Simulation summary

clean monoclinic ZrO2(-111), ordered monolayer of the thiol C6H5F9S (R-SH → RS* + H*, R = 1H,1H,2H,2H-perfluorohexyl, H* on a surface anion), 2.25 molecules per nm², 1 per cell | BEEF-vdW on rev-vdW-DF2 geometries (remark: this kind of calculation missed its lab check; such changes were mostly too negative) | change in work function on coating (the step in the vacuum level, with no band bending) -0.33 eV
clean Si(001)-(2×1) apart from the reaction site, reaction AsH* → As* + H* (decomposition of an adsorbed fragment; the group's H moves to a surface Si atom that is two bonds from its site) bridging the two atoms of one dimer (Si and Si), 2.36 nm² cell | HSE06-D3(BJ)//r2SCAN+rVV10 (remark: r2SCAN+rVV10 missed its lab check on barriers; a spin crossing wasn't calculated; its electronic state is in doubt; the path was followed in a higher electronic state) | reverse barrier 0.96 eV
the reaction AlH(CH2CHCH2)* → AlH* + CH2CHCH2* on Al-terminated Ni2Al3(10-11) | harmonic transition-state theory on rev-vdW-DF2 (remark: this method missed its lab check on barriers; the saddle has no imaginary mode on a rigid slab; the barrier may be too low, as DFT didn't follow the whole path; the barrier may be far too high, as the path may not begin at the reactant's lowest pose) | log10 of the forward rate constant in s⁻¹ (200 °C) 6.1 | log10 of the forward rate constant in s⁻¹ (300 °C) 7.5 | log10 of the forward rate constant in s⁻¹ (400 °C) 8.5 | log10 of the backward rate constant in s⁻¹ (300 °C, per site at unit coverages) 4.3
La- and Mo-codoped o-Hf0.5Zr0.5O2 (Pca2₁), La at 12.5% and Mo at 6.25% of the cation sublattice, stress-free, one quasi-random Hf13Zr13La4Mo2O64 cell, uniform polarization reversal through the tetragonal structure | LDA (remark: the same calculation in r2SCAN+rVV10 missed its lab check; probably an upper bound; real films switch at far lower fields) | intrinsic coercive field from the path's steepest slope (forward) 5.8 MV/cm | intrinsic coercive field from the path's steepest slope (backward) 5.4 MV/cm
CH2C* dissociation into CHC* and H* on Al-terminated Al3Ti(110) with 10.7 preadsorbed C atoms per nm², 1.4 nm² cell | RPBE//rev-vdW-DF2 (remark: the surface itself rearranges; the layer rearranges into a higher form than its reference, and a lower one may exist; the layer rearranges into a lower form than its reference; the layer has a lower arrangement that the search missed; counts from the reactant's rearranged layer; may include a further rebuilding of the surface) | reverse activation barrier from the separately adsorbed products 1.06 eV
TiB2 (space group P6/mmm), Sc-for-Ti substitution, rich limits set by the pure elements or spontaneous vacancies, ignoring other compounds | PBEsol on r2SCAN geometries (remark: not checked against measurements; may not be converged with the cell's size) | solution energy (Ti-rich, Sc from bulk Sc) 0.65 eV | solution energy (B-rich, Sc from bulk Sc) -2.74 eV
amorphous Ga-Zn oxide (Ga:Zn = 1:1), Zn atom (bonded to 4 O; 3.22 Å from the defect) at an O vacancy with one H 3.9 Å away (charge -1; as H on metal; the missing O was bonded to 3 Ga; the metals nearest to the vacant site are Ga at 1.3 Å, Ga at 1.5 Å, Zn at 1.8 Å, Zn at 3.2 Å and Zn at 3.3 Å) | HSE06 on r2SCAN geometries (remark: such values missed their lab check; a learned potential made the glass; metals trap two of the electrons) | quadrupole coupling C_Q of ⁶⁷Zn -13.5 MHz
magnesium on the aluminum site near the interface of a-Al2O3 on a-InGaZnO4, 0.5 Å into the amorphous Al2O3 from interface 2, at a site bonded to 4 O | HSE06 (remark: one site in one model; involves a charge at which the stack's own anions bond to each other; this method missed its lab check) | transition level above valence band of amorphous InGaZnO4 (+1/-1) 1.19 eV | transition level below conduction band of amorphous InGaZnO4 (+1/-1) 1.43 eV | transition level above valence band of amorphous Al2O3 (+1/-1) 1.04 eV | transition level below conduction band of amorphous Al2O3 (+1/-1) 4.40 eV
lone Re adatom on pristine Ge(100) (asymmetric dimers, p(2×2) periodicity), including any reaction with the surface | rev-vdW-DF2 (remark: the same calculation in r2SCAN+rVV10 missed its lab check; an atom lies within the surface; it reacts with the surface, and a lower structure may well be missing) | binding energy against the free atom (positive if bound) 6.63 eV
amorphous SiOCN network in which 11% of the atoms are hydrogen (simulation cell Si40O40N18C10H14), reaction Si-C + HCl → Si-Cl + H-C of one molecule with one Si-C bond, at one 1.88 Å bond picked as typical, with the attacked Si bonded to 2 O and 2 C, and the leaving C to 2 H and 2 Si at angles of 106°, 107° and 120° to the bond | transition-state theory on r2SCAN+rVV10 (remark: not checked against measurements; the glass is a bond-switching model; may be several orders of magnitude too high; no tunnelling or back reaction) | log10 of the rate constant in s⁻¹ (once the molecule is beside the bond, 25 °C) -20.7 | log10 of the rate per bond in s⁻¹ (in equilibrium with the gas at 1 bar, 25 °C) -20.9
aqueous cleavage of the Si-O bond of Si(OH)2-O in the ring Si(OH)2O(Si(OH)2O) (a cluster model of strained SiO2) by H3PO4, 3 further explicit waters, etchant at 1 mol/L, associative path | ωB97M-V/SMD//B3LYP-D4 (remark: this method missed its lab check) | gas-phase electronic part of the Gibbs energy barrier at 25 °C 12.7 kJ/mol | continuum solvation part of the Gibbs energy barrier at 25 °C 6.8 kJ/mol | zero-point part of the Gibbs energy barrier at 25 °C -4.9 kJ/mol | thermal enthalpy part of the Gibbs energy barrier at 25 °C -3.7 kJ/mol | entropic (-TΔS) part of the Gibbs energy barrier at 25 °C 9.4 kJ/mol
HO2⁻-mediated Ge–Ge bond oxidation of the Ge model cluster Ge(OH)2F–GeH3 in water, 3 further explicit waters, etchant at 1 mol/L, multistep oxidation | ωB97M-V/C-PCM//B3LYP-D4 (remark: this method missed its lab check) | Gibbs energy of the reactant complex relative to the separated reactants (25 °C) -10.2 kJ/mol | Gibbs energy of the first transition state relative to the separated reactants (Ge-O forms, 25 °C) -2.0 kJ/mol | Gibbs energy of the intermediate relative to the separated reactants (adduct, 25 °C) -41.1 kJ/mol | Gibbs energy of the product complex relative to the separated reactants (25 °C) -416.7 kJ/mol
GaN(0001) with 75% OH and 25% H2O on the top-layer Ga sites, surface O atom (bonded to H and Ga; accepting an H bond from O, donating an H bond to Cl; 0.1 Å below the adsorbate-free surface's top heavy atom) beside the adsorbed product of the step O-H* + Si2Cl6 → O-Si(SiCl3)Cl2* + HCl (SiCl3 = trichlorosilyl), coverage 0.95 per nm² | r2SCAN ΔSCF on r2SCAN+rVV10 geometries (remark: its lab check passed, but had no case like this; the slab has an unscreened polarization field; the surface is metastable, as it has a lower form; the slab's own field lowers the top's lines by roughly 0.2 eV against the substrate's; the product may have lower forms) | core-level O 1s binding energy (from the vacuum level of the adsorbate-free surface, calibrated to one measured line) 536.24 eV
InP, antisite P on the In sublattice paired with a N-for-P substitution, charge +1, spin 1/2, about C3v symmetry, nucleus: N with 3 In at 2.21 Å, part of the defect and with the most spin | HSE06 (remark: this charge is never the stable one) | principal ¹⁴N hyperfine value (smallest in size) -1.53 MHz | principal ¹⁴N hyperfine value (middle in size) -1.53 MHz | principal ¹⁴N hyperfine value (largest in size) 112 MHz | core-polarization part of the isotropic ¹⁴N hyperfine coupling -41.6 MHz
ferroelectric LiNbO3 (space group R3c), B on Nb's site | r²SCAN (remark: the spin is unsure) | unpaired electrons (charge +4) 0.0 | unpaired electrons (charge +3) 1 | unpaired electrons (charge -2) 0.0 | local moment on the B atom (charge +3, in its PAW sphere) 0.00 μB
β-Ga2O3 (space group C2/m), O vacancy paired with a Ca-for-Ga substitution, charge +2, spin 1/2, on the Ga site with 4 O at a mean 1.84 Å and the O site with 3 Ga at a mean 1.91 Å, about C1 symmetry, nucleus: Ga with 4 O at 1.81 to 1.90 Å, 1.9 Å from the atom with the most spin | HSE06 (remark: the isotropic part lacks core polarization) | isotropic ⁶⁹Ga hyperfine coupling a -73.0 MHz | axial ⁶⁹Ga hyperfine coupling b (A∥ = a + 2b) -1.22 MHz
GeSe with an amorphous structure, one He atom, at one cell's bottleneck, in a ring of 11 Ge and 5 Se atoms, centred 2.15 Å from the nearest atom of the undisturbed glass, closest contact He to Se 2.54 Å | r2SCAN on r2SCAN+rVV10 geometries (remark: not checked against measurements; a learned potential made the glass) | barrier to permeation (highest point of the easiest path through the glass, relative to the free gas) 0.69 eV | barrier to diffusion (highest point of the easiest path through the glass, relative to the lowest site) 0.58 eV
monoclinic HfO2 (space group P2_1/c), Pd-for-Hf substitution, charge +2, spin 1, about C1 symmetry, nucleus: Hf with 7 O at 2.02 to 2.29 Å, 2.29 Å from the atom with the most spin | PBEsol on HSE06 geometries | net spin on the atom (in its Voronoi cell) -0.015 electrons
a-InGaZnO (In:Ga:Zn = 1:3:6), Zn atom (bonded to 5 O; 3.55 Å from the defect) at interstitial H (charge -1; as a hydroxyl; nearest metals Ga at 2.5 Å, Zn at 2.7 Å, Ga at 2.8 Å, Zn at 2.9 Å and In at 2.9 Å) | r²SCAN (remark: such values missed their lab check; a learned potential made the glass; metals trap two of the electrons, and in HSE06 such forms are almost never as stable as charge +1; includes a lasting rearrangement of the glass) | quadrupole coupling C_Q of ⁶⁷Zn -13.2 MHz | field-gradient asymmetry η 0.77
amorphous SiO2 with 4.1 OH per nm², band of the O-H stretch of weakly hydrogen-bonded OH bonded to Si (one mode per cell) at the reacting site before the step O-H* + O-HfI3* → (O)2HfI2* + HI (earlier: HfI4 binds at O-H and loses I as HI), 1.5 nm² cell | r2SCAN+rVV10 (remark: one small patch, and a learned potential made the glass) | mean length of the stretching bonds 0.969 Å | Cartesian force constant between the bond's two atoms (along the bond) 45.7 eV/Å² | hydrogen-bond length from H to I 2.75 Å
As dangling bond backed by two Ga and one As, near the Al2O3/As-terminated GaAs(001) interface, 1.2 Å into the GaAs from interface 1, the upper As-terminated (001) face of GaAs against Al2O3, total charge 0, reaction: As• + H2O → As-OH + H | HISS + transition-state theory with a kT/h prefactor (remark: one path at one site in one model; the released atom ends up bonded, not free; not checked against measurements) | log10 of the zero-point-corrected forward rate per second (at 125 °C) 2.1 | log10 of the zero-point-corrected forward rate per second (at 400 °C) 6.8 | log10 of the zero-point-corrected reverse rate per second (at 125 °C) -0.8 | log10 of the zero-point-corrected reverse rate per second (at 400 °C) 5.0
zinc blende AlP, Pt in an interstitial position | r2SCAN with HSE06 band edges (remark: a lower state may be missing) | lowest stable charge 0.00 e
amorphous In-Ga oxide (In:Ga = 1:5), Ga atom (bonded to 4 O; to 5 O without the defect; 2.58 Å from the defect) at interstitial H (charge -1; as H on metal; nearest metals Ga at 1.5 Å, Ga at 2.6 Å, Ga at 2.7 Å, In at 2.8 Å and Ga at 3.1 Å) | HSE06 on r2SCAN geometries (remark: such values missed their lab check; a learned potential made the glass; usually not the lowest form at this charge; includes a lasting rearrangement of the glass) | quadrupole coupling C_Q of ⁷¹Ga -15.0 MHz
pristine GaAs(110) after adsorption of 8.9 HCl/nm², reaction HCl(g) → HCl(surface, split or whole), 1.35 nm² cell | RPBE//r2SCAN+rVV10 (remark: r2SCAN+rVV10 missed its lab check on metals; a rebuilt layer, which a real surface needn't reach) | mean reaction energy (from zero up to this coverage) -0.45 eV | mean reaction energy (from 6.7 per nm² up to this coverage) -0.22 eV
V_In near the Al2O3/In0.5Ga0.5As(110) interface, 2.6 Å into the In0.5Ga0.5As from interface 2, the lower (110) face of In0.5Ga0.5As against Al2O3, at a site bonded to 4 As | r²SCAN (remark: one site in one model; one charge is only metastable; includes a wider rearrangement of the stack; the defect moves or rebonds away from this site; not converged with the cell's size; an unsure charge correction; the same calculation in HSE06 missed its lab check) | transition level above valence band of In0.5Ga0.5As (0/-1) -1.38 eV
AlNi3 (space group Pm-3m), antisite mixing between the sublattices, long-range order parameter 0.00, where 1 is ordered and 0 random, begun with parallel moments | PBEsol (remark: any ferromagnetism of this host is weak, and may not be real) | mean size of an atom's magnetic moment 0.03 μB | largest size of an atom's magnetic moment 0.42 μB
gaseous BCl(CH2CH3)2 | ωB97X-D3(BJ) | dipole moment 1.67 D
a-InGaZnO (In:Ga:Zn = 3:2:1), O atom (bonded to 1 In and 2 Ga; 2.98 Å from the defect) at an O vacancy (charge +2; the missing O was bonded to 1 In, 1 Ga and 1 Zn; nearest metals Ga at 2.1 Å, Zn at 2.1 Å, In at 2.2 Å, Ga at 3.1 Å and Ga at 3.3 Å) | LAK on r2SCAN geometries (remark: such values missed their lab check; a learned potential made the glass) | quadrupole coupling C_Q of ¹⁷O 4.11 MHz
a-InGaZnO (In:Ga:Zn = 3:1:1), In atom (bonded to 6 O; 2.77 Å from the defect) at interstitial H (charge +1; as a hydroxyl; nearest metals In at 2.6 Å, Ga at 2.7 Å, In at 2.7 Å, In at 2.8 Å and In at 2.8 Å) | r²SCAN (remark: not checked against measurements; a learned potential made the glass; without the cell's charged background, about 0.2 eV higher per unit of positive charge; with the core hole its sign may differ) | initial-state In 1s binding-energy shift (relative to its element's mean in the defect-free film) 0.52 eV | initial-state In 1s binding-energy shift (relative to the same atom without the defect) 0.14 eV
F-43m phase of AlP with S-for-P substitution at 6.25% of the P positions (doping level 1.5×10²¹ cm⁻³), periodic array of neutral dopants, at the undoped r2SCAN lattice, no spin-orbit coupling | TASK on r2SCAN geometries (remark: the same calculation in HSE06 missed its lab check) | computed change in the band gap (undoped host with as many electrons in jellium) -0.093 eV | optical effective mass (undoped host with as many electrons in jellium) 0.427 m_e | unscreened plasma energy (undoped host with as many electrons in jellium) 2.22 eV
an O vacancy near the interface of amorphous La2O3 on amorphous HfO2, 0.5 Å into the amorphous HfO2 from interface 1, total charge 0, reaction: the O vacancy + H2 → 2 H on its cations | RPBE (remark: one path at one site in one model; may include a change elsewhere in the stack; not checked against measurements) | energy of the final state relative to the neutral site alone and H2 in the gas -1.10 eV
clean Ni(111), ordered monolayer of the phosphonic acid C12H27O3P (R-PO(OH)2 → RPO3* + H2, R = dodecyl), 3.21 molecules per nm², 1 per cell | optB88-vdW on rev-vdW-DF2 geometries (remark: not checked against measurements) | reaction energy per molecule (from the uncoated surface and the gas, negative if favourable) -2.17 eV